Computed values

According to DFT (r2SCAN), the strontium-hydrogen pair (Sr_{Hf}–H_{i}) in monoclinic HfO2 (μ_tot(q = -2) = 1 μB, μ_tot(q = -3) = 0 μB) (remark: one charge is never the lowest (negative U); the pair isn't bound at some charges; such values missed their lab check) has a reorganisation energy λ for q = -2, starting at the q = -3 equilibrium geometry of 1.42 eV and a reorganisation energy λ for q = -3, starting at the q = -2 equilibrium geometry of 2.15 eV.